| Compound | Case | Functional | Shortest interfacial C–Ru bond, adsorbate C to surface Ru [angstrom] | C–O bond length in the adsorbate [angstrom] |
|---|---|---|---|---|
| CO adsorbed on Ru(0001) precovered with 5.9 O per nm² | 1.02 nm² cell | rev-vdW-DF2 | 1.91 | 1.15 |